gaseous Cr(CO)4(NMe3)⁺ (quartet, cation of: tetracarbonyl(trimethylamine)chromium) was studied in ωB97X-D3(BJ) (remark: a ground state's spin is unsure), where its Hirshfeld charge of the chromium atom equals 0.32 e, its Hirshfeld partial charge on each coordinated CO equals 0.09 e, its sum of Hirshfeld atomic charges over the trimethylamine ligand equals 0.33 e, its Hirshfeld Nα − Nβ for the Cr atom equals 2.62, its ρ_spin per CO ligand (Hirshfeld) equals 0.07 and its Hirshfeld group spin population of N(CH3)3 equals 0.09.